Simulation summary

Within DFT-r2SCAN, an H atom (neighbours Ga at 1.62 Å (which has 3 O), Zn at 1.81 Å (3 O); nearest O at 2.68 and 2.83 Å) at an O vacancy holding one H (charge 0; as H on metal; the missing O was bonded to 2 Ga and 1 Zn; nearest metals Zn at 1.8 Å, Ga at 2.0 Å, Ga at 2.8 Å, Ga at 3.7 Å and Ga at 4.0 Å) in underdense amorphous InGaZnO4 of density 5.24 g/cm³ (remark: a learned potential made the glass; this form is never the stable one in HSE06) is found to have a site-projected s spin magnetisation (PAW sphere) of 0.002 electrons. Within LAK on r2SCAN geometries, an In atom (neighbours O at 2.09 and 2.14 Å; H at 2.02 Å; nearest metal Zn at 3.24 Å; 1.59 Å from the defect) with the most spin in its sphere at an O vacancy holding one H (charge 0; as H on metal; the missing O was bonded to 2 In and 2 Zn; nearest metals In at 1.6 Å, In at 2.1 Å, Zn at 2.3 Å, Zn at 3.1 Å and Zn at 3.5 Å) in amorphous 5:1:6 indium-gallium-zinc oxide (remark: a learned potential made the glass; it may ionize in a larger cell; this form is never the stable one in HSE06) is found to have a site-projected s spin magnetisation (PAW sphere) of 0.232 electrons, a p component of the local spin magnetization in the PAW sphere of 0.091 electrons and a net spin of d character in the atom's projector augmented-wave sphere of -0.009 electrons. Within DFT-r2SCAN, a Ga atom (neighbours O at 1.88, 1.91 and 1.91 Å; nearest metal Ga at 3.00 Å; 3.88 Å from the defect) with the most spin in its sphere at an O vacancy holding one H (charge 0; as H on metal; the missing O was bonded to 3 Ga; nearest metals Ga at 1.9 Å, Ga at 2.1 Å, Ga at 2.1 Å, Ga at 3.1 Å and Ga at 3.6 Å) in amorphous Ga2O3 (remark: a learned potential made the glass; this form is never the stable one in HSE06) is found to have a site-projected s spin magnetisation (PAW sphere) of 0.210 electrons, a p component of the local spin magnetization in the PAW sphere of 0.095 electrons and a net spin of d character in the atom's projector augmented-wave sphere of 0.003 electrons. An H atom (neighbours In at 1.97 Å (which has 3 O), In at 2.07 Å (5 O); nearest O at 2.40 and 2.69 Å) at an O vacancy with one H 2.3 Å away (charge 0; as H on metal; the missing O was bonded to 2 In and 1 Ga; the metals nearest to the vacant site are Ga at 1.7 Å, In at 1.8 Å, In at 2.5 Å, Ga at 2.9 Å and Zn at 3.1 Å) in amorphous 2:3:1 indium-gallium-zinc oxide was studied in DFT-r2SCAN (remark: a learned potential made the glass; this form is never the stable one in HSE06), where its site-projected s spin magnetisation (PAW sphere) equals 0.094 electrons. Within DFT-r2SCAN, a Zn atom (neighbours O at 1.93, 1.95, 1.96 and 2.04 Å; nearest metal Zn at 2.82 Å; 4.26 Å from the defect) at an O vacancy (charge +1; the missing O was bonded to 4 Zn; nearest metals Zn at 1.8 Å, Zn at 2.1 Å, Zn at 3.1 Å, Zn at 3.2 Å and In at 3.4 Å) in amorphous 1:1:4 indium-gallium-zinc oxide (remark: a learned potential made the glass; it may ionize in a larger cell; this form is never the stable one in HSE06) is found to have a site-projected s spin magnetisation (PAW sphere) of 0.002 electrons, a p component of the local spin magnetization in the PAW sphere of 0.001 electrons and a net spin of d character in the atom's projector augmented-wave sphere of 0.001 electrons. An O atom (neighbours In at 2.10 Å (which has 6 O), In at 2.11 Å (6 O), Zn at 2.14 Å (5 O), In at 2.18 Å (4 O); 2.85 Å from the defect) at an O vacancy holding one H (charge 0; as H on metal; the missing O was bonded to 2 In and 1 Zn; nearest metals In at 2.1 Å, In at 2.2 Å, Zn at 2.8 Å, In at 3.5 Å and Zn at 3.7 Å) in a-In-Zn-O (cation ratio In:Zn = 2:1) was studied in DFT-r2SCAN (remark: a learned potential made the glass; it may ionize in a larger cell; this form is never the stable one in HSE06), where its site-projected s spin magnetisation (PAW sphere) equals 0.008 electrons and its p component of the local spin magnetization in the PAW sphere equals 0.058 electrons. Within LAK on r2SCAN geometries, a Ga atom (neighbours O at 1.88, 1.90 and 1.98 Å; H at 2.16 Å; nearest metal Ga at 2.64 Å; 1.57 Å from the defect) at an O vacancy with one H 2.2 Å away (charge 0; as H on metal; the missing O was bonded to 3 Ga; the metals nearest to the vacant site are Ga at 1.6 Å, Ga at 1.7 Å, Ga at 2.4 Å, Ga at 3.7 Å and Ga at 3.7 Å) in amorphous 1:4:1 indium-gallium-zinc oxide (remark: a learned potential made the glass; this form is never the stable one in HSE06) is found to have a site-projected s spin magnetisation (PAW sphere) of 0.086 electrons, a p component of the local spin magnetization in the PAW sphere of 0.070 electrons and a net spin of d character in the atom's projector augmented-wave sphere of 0.006 electrons. An O atom (neighbours Ga at 1.85 Å (which has 4 O), Zn at 1.87 Å (3 O), Zn at 1.95 Å (4 O); 3.61 Å from the defect) at an O vacancy holding one H (charge 0; as H on metal; the missing O was bonded to 2 Ga and 2 Zn; nearest metals Ga at 1.7 Å, Ga at 1.9 Å, Zn at 2.2 Å, Zn at 2.4 Å and Zn at 3.5 Å) in a-Ga-Zn-O (cation ratio Ga:Zn = 1:1) was studied in LAK on r2SCAN geometries (remark: a learned potential made the glass; this form is never the stable one in HSE06), where its site-projected s spin magnetisation (PAW sphere) equals 0.007 electrons and its p component of the local spin magnetization in the PAW sphere equals 0.058 electrons. An In atom (neighbours O at 2.02, 2.05, 2.12 and 2.15 Å; nearest metal Zn at 3.14 Å; 3.97 Å from the defect) at an O vacancy with one H 2.2 Å away (charge 0; as H on metal; the missing O was bonded to 2 Ga and 1 Zn; the metals nearest to the vacant site are Ga at 1.9 Å, Zn at 2.5 Å, Ga at 2.7 Å, Zn at 3.1 Å and Zn at 3.2 Å) in amorphous In-Ga-Zn oxide (In:Ga:Zn = 1:1:2) was studied in LAK on r2SCAN geometries (remark: a learned potential made the glass; this form is never the stable one in HSE06), where its site-projected s spin magnetisation (PAW sphere) equals 0.001 electrons, its p component of the local spin magnetization in the PAW sphere equals 0.001 electrons and its net spin of d character in the atom's projector augmented-wave sphere equals 0.000 electrons. Within LAK on r2SCAN geometries, a Ga atom (neighbours O at 1.83, 1.86 and 1.92 Å; H at 1.59 Å; nearest metal Zn at 3.02 Å; 1.59 Å from the defect) at an O vacancy holding one H (charge 0; as H on metal; the missing O was bonded to 2 Ga and 2 Zn; nearest metals Ga at 1.8 Å, Ga at 2.1 Å, Zn at 2.5 Å, Zn at 2.9 Å and Zn at 2.9 Å) in amorphous 1:3:6 indium-gallium-zinc oxide (remark: a learned potential made the glass; this form is never the stable one in HSE06) is found to have a site-projected s spin magnetisation (PAW sphere) of 0.011 electrons, a p component of the local spin magnetization in the PAW sphere of 0.015 electrons and a net spin of d character in the atom's projector augmented-wave sphere of 0.001 electrons. An H atom (neighbours Ga at 1.54 Å (which has 3 O), Zn at 2.23 Å (4 O); nearest O at 2.63 and 2.66 Å) at an O vacancy holding one H (charge 0; as H on metal; the missing O was bonded to 2 Ga and 1 Zn; nearest metals Ga at 1.6 Å, Zn at 2.1 Å, Ga at 2.8 Å, Ga at 3.1 Å and Ga at 3.2 Å) in a-Ga-Zn-O (cation ratio Ga:Zn = 5:1) was studied in DFT-r2SCAN (remark: a learned potential made the glass; this form is never the stable one in HSE06), where its site-projected s spin magnetisation (PAW sphere) equals 0.002 electrons. An O atom (neighbours Ga at 1.85 Å (which has 2 O), Zn at 1.96 Å (4 O), Zn at 2.02 Å (4 O); 3.02 Å from the defect) at an O vacancy holding one H (charge 0; as H on metal; the missing O was bonded to 2 Ga and 1 Zn; nearest metals Zn at 1.7 Å, Ga at 2.1 Å, Ga at 2.5 Å, Ga at 3.0 Å and Ga at 3.2 Å) in a-Ga-Zn-O (cation ratio Ga:Zn = 2:1) was studied in DFT-r2SCAN (remark: a learned potential made the glass; it may ionize in a larger cell; this form is never the stable one in HSE06), where its site-projected s spin magnetisation (PAW sphere) equals 0.009 electrons and its p component of the local spin magnetization in the PAW sphere equals 0.075 electrons. A Ga atom (neighbours O at 1.80, 1.83 and 1.89 Å; H at 1.58 Å; nearest metal Zn at 2.82 Å; 1.58 Å from the defect) at an O vacancy holding one H (charge 0; as H on metal; the missing O was bonded to 2 Ga and 1 Zn; nearest metals Ga at 1.8 Å, Ga at 1.8 Å, Zn at 1.9 Å, Zn at 3.3 Å and Zn at 3.4 Å) in a-Ga-Zn-O (cation ratio Ga:Zn = 1:5) was studied in DFT-r2SCAN (remark: a learned potential made the glass; it may ionize in a larger cell; this form is never the stable one in HSE06), where its site-projected s spin magnetisation (PAW sphere) equals 0.001 electrons, its p component of the local spin magnetization in the PAW sphere equals 0.006 electrons and its net spin of d character in the atom's projector augmented-wave sphere equals 0.009 electrons. Within HSE06 on r2SCAN geometries, a Ga atom (neighbours O at 1.86, 1.91, 2.02 and 2.07 Å; nearest metal Ga at 2.82 Å; 1.81 Å from the defect) with the most spin in its sphere at an O vacancy with one H 3.3 Å away (charge 0; as H on metal; the missing O was bonded to 3 Ga; the metals nearest to the vacant site are Ga at 1.4 Å, Ga at 1.8 Å, Ga at 2.2 Å, Ga at 3.2 Å and Ga at 3.6 Å) in a-In-Ga-O (cation ratio In:Ga = 1:5) (remark: a learned potential made the glass; this form is never the stable one in HSE06) is found to have a site-projected s spin magnetisation (PAW sphere) of 0.095 electrons, a p component of the local spin magnetization in the PAW sphere of 0.098 electrons and a net spin of d character in the atom's projector augmented-wave sphere of 0.014 electrons. A Ga atom (neighbours O at 1.80, 1.85 and 1.86 Å; nearest metal Zn at 2.81 Å; 1.59 Å from the defect) with the most spin in its sphere at an O vacancy with one H 2.0 Å away (charge 0; as H on metal; the missing O was bonded to 2 Ga and 1 Zn; the metals nearest to the vacant site are Ga at 1.6 Å, Zn at 2.1 Å, Ga at 2.3 Å, Ga at 3.1 Å and Zn at 3.1 Å) in amorphous 1:2:1 indium-gallium-zinc oxide was studied in LAK on r2SCAN geometries (remark: a learned potential made the glass; this form is never the stable one in HSE06), where its site-projected s spin magnetisation (PAW sphere) equals 0.079 electrons, its p component of the local spin magnetization in the PAW sphere equals 0.107 electrons and its net spin of d character in the atom's projector augmented-wave sphere equals 0.011 electrons. An O atom (neighbours Zn at 1.89 Å (which has 3 O), Zn at 1.93 Å (4 O), Zn at 2.06 Å (5 O), Zn at 2.14 Å (5 O); 2.22 Å from the defect) at an O vacancy with one H 3.5 Å away (charge 0; as H on metal; the missing O was bonded to 1 Ga and 3 Zn; the metals nearest to the vacant site are Zn at 1.6 Å, Zn at 2.0 Å, Zn at 2.0 Å, Zn at 2.2 Å and Zn at 3.2 Å) in amorphous 2:1:3 indium-gallium-zinc oxide was studied in LAK on r2SCAN geometries (remark: a learned potential made the glass; this form is never the stable one in HSE06), where its site-projected s spin magnetisation (PAW sphere) equals 0.003 electrons and its p component of the local spin magnetization in the PAW sphere equals 0.050 electrons.